First-principles data

| Compound | Case | Functional | Remark | log10 of the gas-surface reaction rate per open site in s⁻¹ at 1 Torr and 150 °C, gas phase as the initial state | log10 of the gas-surface reaction rate per open site in s⁻¹ at 1 Torr and 250 °C, gas phase as the initial state | log10 of the gas-surface reaction rate per open site in s⁻¹ at 1 Torr and 350 °C, gas phase as the initial state | log10 k_ads→TS (s⁻¹) at 150 °C, adsorbed state as reactant | log10 k_ads→TS (s⁻¹) at 250 °C, adsorbed state as reactant | log10 k_ads→TS (s⁻¹) at 350 °C, adsorbed state as reactant |
|---|---|---|---|---|---|---|---|---|---|
| α-cristobalite SiO₂(101) with 4.9 F atoms per nm² | ligand transfer F* + CH3OH → OCH3* + HF, which hands OCH3 to a top Si atom (originally bonded to 3 O and 1 F), 1.63 nm^2 surface supercell | transition-state theory on ωB97M-V//r²SCAN+rVV10 with a CCSD(T) cluster correction | r2SCAN+rVV10 missed its lab check on barriers | -9.7 | -7.6 | -6.2 | -3.6 | -0.7 | 1.3 |